Simulation summary

CuNi₃O₄ in I4/mmm
functional: DFT-r2SCAN
cohesive energy: 4.63 eV/atom

Mg₂CdAs₂ in Pm
functional: r2SCAN+rVV10
cohesive energy: 2.74 eV/atom

HB₃O₅ in P2₁
functional: DFT-r2SCAN
cohesive energy: 6.11 eV/atom

Zr₂PtAl₃ in R3̄m
functional: DFT-r2SCAN
cohesive energy: 5.53 eV/atom

NaCr₂O₄ in C2/m
functional: DFT-PBE
cohesive energy: 5.05 eV/atom
states at Fermi level: 0.60 per eV per atom

MnVO₃ in Pna2₁
functional: DFT-r2SCAN
cohesive energy: 5.62 eV/atom
states at Fermi level: 0.154 per eV per atom